PBEsol predicts that a 2-atom Pt cluster on bare distorted cubic TaN(100) (lowest form found, unreacted with the surface) (remark: the same calculation in r2SCAN+rVV10 missed its lab check; rests on an intact structure that is metastable against reacting with the surface; a soft, vacancy-free slab, unlike the real crystal) has a binding energy per atom relative to isolated adatoms (positive = bound) of 0.30 eV, a ΔE for detaching one adatom to infinite separation on the surface of 0.60 eV and an energy per atom relative to the bulk metal of 0.95 eV.
r²SCAN gives bulk GaAs (F-43m) in which 1.56% of the gallium sites are occupied by germanium (impurity density 3.4×10²⁰ cm⁻³) (periodic array of neutral dopants, at the undoped r2SCAN lattice, no spin-orbit coupling) (remark: the same calculation in HSE06 missed its lab check; the sampled k-points may miss some valleys) an electron conductivity effective mass of 0.179 m_0 and an ω_p (unscreened) of 1.63 eV.